Q: What does r2SCAN on r2SCAN+rVV10 geometries give for a surface O atom (bonded to Si, and to Zr of the adsorbate; accepting an H bond from O; 0.3 Å above the adsorbate-free surface's top heavy atom) beside reacted Zr(NMe2)4 (turned into C8H25N4Zr (with H from the slab, on O)) on α-quartz SiO2(0001) with 9.7 geminal silanols per nm² (coverage 0.70 per nm²) (remark: other products may be lower)?
A: The O Bader charge (ground state) is -1.53 e and the Bader charge of O with the core hole (hole charge included) is -0.87 e.